At the HSE06 hybrid DFT level, Heusler Ni2HfAl (geometry optimized at the r²SCAN level) shows a ρ₀λ figure of merit in the constant-mean-free-path approximation of 10.0 ×10⁻¹⁶ Ω m².
At the r2SCAN meta-GGA level, a lanthanum dopant on a hafnium site in monoclinic hafnium dioxide (defect charge of -1) shows a dNN(La–O) of 2.23 angstrom, a spring constant for stretching between lanthanum and the closest oxygen atom of 8.1 eV/Å², a d(La–O) for the 2nd closest O atom of 2.25 angstrom, a bond-stretching force constant between lanthanum and its 2nd closest oxygen atom of 6.9 eV/Å², a separation between lanthanum and its 3rd closest neighbouring oxygen atom of 2.31 angstrom and a spring constant for stretching between lanthanum and the 3rd closest oxygen atom of 6.2 eV/Å².
According to r2SCAN on r2SCAN+rVV10 geometries, a Cl atom (in Cl3Si; bonded to Si; one of 3 alike) of reacted SiCl4 (split into Cl3Si (on Ge) and Cl (on Ge)) on bare Ge(100), with buckled dimers (p(2×2)) (coverage 0.78 per nm²) (remark: other products may be lower) has an atoms-in-molecules (AIM) charge on Cl in the ground state of -0.73 e, a Bader charge of Cl with the core hole (hole charge included) of 0.01 e, a Bader electrons gained by the adsorbate upon core-hole creation (overestimates the charge transfer) of 0.37 and a spread of the Cl 2p3/2 initial-state shifts across like atoms (highest minus lowest) of 0.07 eV.
According to ωB97M-V//r2SCAN+rVV10, the reaction [C5H9O2]* + HfCp(NMe2)3 → NMe2* + [C5H9O2]Hf(C5H5)(NMe2)2 (HfCp(NMe2)3 = (cyclopentadienyl)tris(dimethylamido)hafnium) at a full inhibitor layer of pivalic acid (bound by tBuCOOH + OH* → C5H9O2* + H2O; 2.8 per nm²) on amorphous SiO2 surface with an OH density of 4.1 nm⁻² (A = 1.45 nm² per cell) (remark: not checked against measurements; a spectator ligand has slipped on or left its metal; one patch of a glass that a learned potential made; the slab has a lower form) has a ΔETS (vs. separated reactants) of 1.26 eV and an ETS − EIS, with the adsorbed state as initial state (IS) of 2.33 eV.
At the harmonic transition-state theory on optB88-vdW//rev-vdW-DF2 level, NH2N* → NH2* + N* on Cu(111) (remark: the same calculation in rev-vdW-DF2 missed its lab check on barriers) shows a log10 k_fwd (s⁻¹) at 200 °C of 0.1, a log10 k_fwd (s⁻¹) at 300 °C of 2.3, a log10 k_fwd (s⁻¹) at 400 °C of 3.8 and a log10 of the backward rate constant in site⁻¹ s⁻¹ at 300 °C and unit coverages of 2.9.
At the rev-vdW-DF2 level, the reaction Ti(N(CH3)2)2Cl2* + Al(CH3)2* → Ti(N(CH3)2)2Cl* + Al(CH3)2Cl* on Al-terminated Al3Ti(110) (remark: this method puts whole depositions too far uphill; an adsorbate has partly split) shows a ΔE_rxn (species adsorbed separately) of 0.21 eV.
According to r2SCAN+rVV10, Cr(CO)6(ads) on clean Mo(110) (adsorbed as the whole molecule, 0.89 per square nanometre) has an adsorbate charge state from Bader charge analysis (net charge, electron gain negative) of -3.20 e and a work function change upon adsorption of 0.28 eV.
At the scalar-relativistic ωB97M-V level, a free pair of neutral magnesium and bismuth atoms (lowest electronic state found, head-on collision, vs. center-of-mass energy) (remark: not checked against measurements; lacks spin-orbit coupling, which matters here) shows an apsis of the collision at 1 eV of 2.205 angstrom, an apsis of the collision at 3 eV of 1.987 angstrom, an apsis of the collision at 10 eV of 1.683 angstrom, an apsis of the collision at 30 eV of 1.375 angstrom and an apsis of the collision at 100 eV of 1.065 angstrom.